First-principles data

Q: What does r2SCAN meta-GGA give for RbNaCdO2 (C2/m)?
A: The nearest-neighbor distance averaged over Rb atoms is 2.715 Å.